RbBaCu2F8 [I-4] by r2SCAN => calculated bandgap energy 0.0 eV
V2Mn2Fe2GeSi [P-4m2] by r2SCAN => interband ε2 at 0.5 eV 0.19, interband ε2 at 0.75 eV 0.46, interband ε2 at 1 eV 4.7, interband ε2 at 1.25 eV 13, interband ε2 at 1.5 eV 25, interband ε2 at 2 eV 54